Calculated properties

Compound & Case & Theory & Remark & Result \\
\hline
gas-phase conversion of Mo(N(CH$_3$)$_2$)4 to Mo(N(CH$_3$)$_2$)3(SiH$_3$) by Si$_2$H$_6$ with elimination of SiH$_3$N(CH$_3$)$_2$ & - & ωB97X-D3(BJ) & - & ΔS‡ (298 K, 1 bar, singlet path, vs. separated reactants) -211.1 J/(mol K); ZPE(TS) − ΣZPE(isolated reactants) for the singlet path 16.8 kJ mol⁻¹ \\
gas-phase reaction Mo(N(CH3)2)4 + Si(NH2)4 → Mo(NHSi(NH2)3)(N(CH3)2)3 + HN(CH3)2 & second reactant: a molecular model of an amino group; surface modeled: silicon nitride & ωB97X-D3(BJ) & another of the model's groups binds in the highest saddle, which may lie too low & ΔS‡ (298 K, 1 bar, singlet path, vs. separated reactants) -210.0 J/(mol K); ZPE(TS) − ΣZPE(isolated reactants) for the singlet path 1.5 kJ mol⁻¹ \\
the gas-phase ligand exchange MoH(O)2F + SiH4 → MoH2(O)2 + SiH3F & - & ωB97X-D3(BJ) & - & ΔS‡ (298 K, 1 bar, singlet path, vs. separated reactants) -144.5 J/(mol K); ZPE(TS) − ΣZPE(isolated reactants) for the singlet path 8.3 kJ mol⁻¹ \\
reaction of InClI$_2$ with HI to form InI$_3$ and HCl in the gas phase & - & ωB97X-D3(BJ) & - & ΔS‡ (298 K, 1 bar, singlet path, vs. separated reactants) -151.0 J/(mol K); ZPE(TS) − ΣZPE(isolated reactants) for the singlet path -1.9 kJ mol⁻¹ \\
the gas-phase abstraction Ir(EtCp)(CO)2 + H → Ir(cyclo[C(CH2CH2)CHCHCHCH])(CO)2 + H2 & - & ωB97X-D3(BJ) & - & activation entropy at 298 K and 1 bar relative to the separated reactants on the doublet surface -98.3 J/(mol K); ZPE contribution to ΔH‡ relative to the separated reactants on the doublet surface -6.8 kJ mol⁻¹ \\
reaction of Nb(CH$_3$)$_3$Cl$_2$ with CH$_3$OH to form Nb(CH$_3$O)(CH$_3$)$_3$Cl and HCl in the gas phase & - & ωB97X-D3(BJ) & - & ΔS‡ (298 K, 1 bar, singlet path, vs. separated reactants) -168.3 J/(mol K); ZPE(TS) − ΣZPE(isolated reactants) for the singlet path -5.7 kJ mol⁻¹ \\
reaction of GaF$_3$ with CH$_3$SH to form Ga(CH$_3$S)F$_2$ and HF in the gas phase & - & ωB97X-D3(BJ) & - & ΔS‡ (298 K, 1 bar, singlet path, vs. separated reactants) -153.3 J/(mol K); ZPE(TS) − ΣZPE(isolated reactants) for the singlet path -1.1 kJ mol⁻¹ \\
the gas-phase protolysis SiH3N(CH3)2 + CH3C(O)OH → SiH2(N(CH3)2)(OC(CH3)(O)) + H2 & - & ωB97X-D3(BJ) & - & ΔS‡ (298 K, 1 bar, singlet path, vs. separated reactants) -181.9 J/(mol K); ZPE(TS) − ΣZPE(isolated reactants) for the singlet path -1.2 kJ mol⁻¹ \\